Task: estimate the DFT (r2SCAN) result for CrMnFe2 (space group Immm).
Answer: ε2 at 0.5 eV excluding the intraband (Drude) term 22, ε2 at 0.75 eV excluding the intraband (Drude) term 23, ε2 at 1 eV excluding the intraband (Drude) term 28, ε2 at 1.25 eV excluding the intraband (Drude) term 30, ε2 at 1.5 eV excluding the intraband (Drude) term 30 and ε2 at 2 eV excluding the intraband (Drude) term 30

Q: What does DFT (r2SCAN) give for Zr3Ir2Zn (space group P4/mmm)?
A: The ε2 at 3 eV excluding the intraband (Drude) term is 11 and the ε2 at 5 eV excluding the intraband (Drude) term is 12.

Task: estimate the DFT (r2SCAN) result for RhIn5 (space group I4/mcm).
Answer: ε2 at 0.5 eV excluding the intraband (Drude) term 86, ε2 at 0.75 eV excluding the intraband (Drude) term 39, ε2 at 1 eV excluding the intraband (Drude) term 34, ε2 at 1.25 eV excluding the intraband (Drude) term 28, ε2 at 1.5 eV excluding the intraband (Drude) term 31 and ε2 at 2 eV excluding the intraband (Drude) term 36

Task: estimate the DFT (r2SCAN) result for Y4Rh2InGe4 (space group C2/m).
Answer: ε2 at 0.5 eV excluding the intraband (Drude) term 43, ε2 at 0.75 eV excluding the intraband (Drude) term 23, ε2 at 1 eV excluding the intraband (Drude) term 20, ε2 at 1.25 eV excluding the intraband (Drude) term 26, ε2 at 1.5 eV excluding the intraband (Drude) term 24 and ε2 at 2 eV excluding the intraband (Drude) term 19

Q: What does DFT (r2SCAN) give for BaMgAu2Ga (space group I-4m2)?
A: The ε2 at 3 eV excluding the intraband (Drude) term is 9.0 and the ε2 at 5 eV excluding the intraband (Drude) term is 6.0.

Q: What does DFT (r2SCAN) give for NdIr2Ge2 (space group P4/nmm)?
A: The ε2 at 0.5 eV excluding the intraband (Drude) term is 40, the ε2 at 0.75 eV excluding the intraband (Drude) term is 30, the ε2 at 1 eV excluding the intraband (Drude) term is 40, the ε2 at 1.25 eV excluding the intraband (Drude) term is 26, the ε2 at 1.5 eV excluding the intraband (Drude) term is 25 and the ε2 at 2 eV excluding the intraband (Drude) term is 17.

Task: estimate the DFT (r2SCAN) result for TiCoRuSi (space group F-43m).
Answer: ε2 at 0.5 eV excluding the intraband (Drude) term 28, ε2 at 0.75 eV excluding the intraband (Drude) term 17, ε2 at 1 eV excluding the intraband (Drude) term 5.3, ε2 at 1.25 eV excluding the intraband (Drude) term 8.5, ε2 at 1.5 eV excluding the intraband (Drude) term 13 and ε2 at 2 eV excluding the intraband (Drude) term 12

Q: What does DFT (r2SCAN) give for Zr6WRh5 (space group Immm)?
A: The ε2 at 0.5 eV excluding the intraband (Drude) term is 83, the ε2 at 0.75 eV excluding the intraband (Drude) term is 47, the ε2 at 1 eV excluding the intraband (Drude) term is 34, the ε2 at 1.25 eV excluding the intraband (Drude) term is 30, the ε2 at 1.5 eV excluding the intraband (Drude) term is 25 and the ε2 at 2 eV excluding the intraband (Drude) term is 21.

Q: What does DFT (r2SCAN) give for La12Ir6Sn (space group Im-3)?
A: The ε2 at 0.5 eV excluding the intraband (Drude) term is 58, the ε2 at 0.75 eV excluding the intraband (Drude) term is 47, the ε2 at 1 eV excluding the intraband (Drude) term is 42, the ε2 at 1.25 eV excluding the intraband (Drude) term is 38, the ε2 at 1.5 eV excluding the intraband (Drude) term is 29 and the ε2 at 2 eV excluding the intraband (Drude) term is 18.

Task: estimate the DFT (r2SCAN) result for YCu9Si2 (space group I41/amd).
Answer: ε2 at 0.5 eV excluding the intraband (Drude) term 125, ε2 at 0.75 eV excluding the intraband (Drude) term 52, ε2 at 1 eV excluding the intraband (Drude) term 36, ε2 at 1.25 eV excluding the intraband (Drude) term 25, ε2 at 1.5 eV excluding the intraband (Drude) term 16 and ε2 at 2 eV excluding the intraband (Drude) term 15

Q: What does r²SCAN+rVV10 give for Sr4Bi2Sb (space group I-42d)?
A: The ε2 at 3 eV excluding the intraband (Drude) term is 8.5 and the ε2 at 5 eV excluding the intraband (Drude) term is 8.0.

Q: What does DFT (r2SCAN) give for ZnTi6N4 (space group Cmcm)?
A: The ε2 at 0.5 eV excluding the intraband (Drude) term is 63, the ε2 at 0.75 eV excluding the intraband (Drude) term is 48, the ε2 at 1 eV excluding the intraband (Drude) term is 35, the ε2 at 1.25 eV excluding the intraband (Drude) term is 29, the ε2 at 1.5 eV excluding the intraband (Drude) term is 24 and the ε2 at 2 eV excluding the intraband (Drude) term is 20.

Q: What does DFT (r2SCAN) give for Y3Ga4Ge2 (space group C2/m)?
A: The ε2 at 3 eV excluding the intraband (Drude) term is 16 and the ε2 at 5 eV excluding the intraband (Drude) term is 9.6.

Task: estimate the DFT (r2SCAN) result for BaRh2Sn2 (space group P4/nmm).
Answer: ε2 at 3 eV excluding the intraband (Drude) term 6.5 and ε2 at 5 eV excluding the intraband (Drude) term 5.9

Task: estimate the DFT (r2SCAN) result for PdPt7Bi2Sb2 (space group I4/mmm).
Answer: ε2 at 0.5 eV excluding the intraband (Drude) term 97, ε2 at 0.75 eV excluding the intraband (Drude) term 50, ε2 at 1 eV excluding the intraband (Drude) term 39, ε2 at 1.25 eV excluding the intraband (Drude) term 40, ε2 at 1.5 eV excluding the intraband (Drude) term 32 and ε2 at 2 eV excluding the intraband (Drude) term 18

Task: estimate the DFT (r2SCAN) result for TiIr2Be (space group Fm-3m).
Answer: ε2 at 0.5 eV excluding the intraband (Drude) term 12, ε2 at 0.75 eV excluding the intraband (Drude) term 12, ε2 at 1 eV excluding the intraband (Drude) term 15, ε2 at 1.25 eV excluding the intraband (Drude) term 23, ε2 at 1.5 eV excluding the intraband (Drude) term 33 and ε2 at 2 eV excluding the intraband (Drude) term 35

Task: estimate the DFT (r2SCAN) result for HfTi2Pt9 (space group P4/mmm).
Answer: ε2 at 3 eV excluding the intraband (Drude) term 34 and ε2 at 5 eV excluding the intraband (Drude) term 8.3

Task: estimate the r²SCAN+rVV10 result for Hf2AsSe2 (space group R-3m).
Answer: ε2 at 3 eV excluding the intraband (Drude) term 7.8 and ε2 at 5 eV excluding the intraband (Drude) term 9.8

Task: estimate the DFT (r2SCAN) result for Mg6RhIn (space group R-3m).
Answer: ε2 at 3 eV excluding the intraband (Drude) term 12 and ε2 at 5 eV excluding the intraband (Drude) term 3.3

Q: What does DFT (r2SCAN) give for MgPd3Ag2 (space group Cmmm)?
A: The ε2 at 3 eV excluding the intraband (Drude) term is 8.6 and the ε2 at 5 eV excluding the intraband (Drude) term is 4.3.

Q: What does r²SCAN+rVV10 give for CuSbTe (space group Pnma)?
A: The ε2 at 0.5 eV excluding the intraband (Drude) term is 7.4, the ε2 at 0.75 eV excluding the intraband (Drude) term is 14, the ε2 at 1 eV excluding the intraband (Drude) term is 13, the ε2 at 1.25 eV excluding the intraband (Drude) term is 11, the ε2 at 1.5 eV excluding the intraband (Drude) term is 13 and the ε2 at 2 eV excluding the intraband (Drude) term is 14.

Q: What does DFT (r2SCAN) give for Sc4RhZn3 (space group P4/mmm)?
A: The ε2 at 0.5 eV excluding the intraband (Drude) term is 20, the ε2 at 0.75 eV excluding the intraband (Drude) term is 12, the ε2 at 1 eV excluding the intraband (Drude) term is 10, the ε2 at 1.25 eV excluding the intraband (Drude) term is 16, the ε2 at 1.5 eV excluding the intraband (Drude) term is 18 and the ε2 at 2 eV excluding the intraband (Drude) term is 13.

Q: What does DFT (r2SCAN) give for Rh2PdInB (space group P4/mmm)?
A: The ε2 at 0.5 eV excluding the intraband (Drude) term is 28, the ε2 at 0.75 eV excluding the intraband (Drude) term is 33, the ε2 at 1 eV excluding the intraband (Drude) term is 48, the ε2 at 1.25 eV excluding the intraband (Drude) term is 39, the ε2 at 1.5 eV excluding the intraband (Drude) term is 33 and the ε2 at 2 eV excluding the intraband (Drude) term is 20.

Task: estimate the DFT (r2SCAN) result for Rh2CuGe (space group P4/mmm).
Answer: ε2 at 3 eV excluding the intraband (Drude) term 15 and ε2 at 5 eV excluding the intraband (Drude) term 6.8